DFT (LDA) gives TiTaN2 (P-3m1) a DOS within ~0.2 eV of E$_F$ of 0.533 states/eV per atom and a ⟨v$_F$⟩ of 3.590 10⁵ m/s.

optPBE-vdW gives cubic Hf$_3$InB (#221) a formation energy of -0.35 eV per atom.

DFT (PBEsol) gives trigonal Fr$_6$Te$_2$SeS (#143) an ε$_s$ of 8.6.

DFT (PBEsol) predicts that KSe (P63/mmc) has a cell volume per atom of 32.9 Å³ per atom.